Crystal & Space group & System & Functional & Result \\
\hline
cubic MgSr & Pm-3m, cubic & - & HSE06 & calculated band gap Eg 0.00 eV \\
monoclinic AuSi4Sb2 & C2/m, monoclinic & - & r²SCAN & E_f 0.30 eV/atom \\
rhombohedral Zr2IrCo & R-3m, rhombohedral & - & PBEsol & DOS near EF (about ±0.4 eV) 0.753 states/eV per atom; maximum local spin moment 1.127 μB \\
InGa4PSb4 & I-4 & - & PBEsol & calculated Eg^dir 0.149 eV \\
gamma-MgH2 & Pbcn & +1.6% uniaxial strain along [010] & vdW-DF-cx & harmonic average of the effective mass of holes over crystal directions 1.248 mₑ \\
tetragonal Na2Zn2SbAs & P-4m2, tetragonal & - & PBEsol & lowest zone-centre optic mode frequency (negative when imaginary) 58.88 cm⁻¹ \\
ZrPtSe3Te & Cm & - & LDA & DOS near EF (about ±0.2 eV) 0.249 states/eV per atom \\
orthorhombic GaVO4 & Cmcm, orthorhombic & -1.5% uniaxial strain along [100] & HSE06 & a 5.485 Å; unit-cell edge length b 8.302 Å; cell parameter along the c axis 6.080 Å; theoretical density 4.430 g/cm^3; mean nearest-neighbour distance 1.739 Å; distance from oxygen to the closest atom in its first coordination shell 1.641 Å \\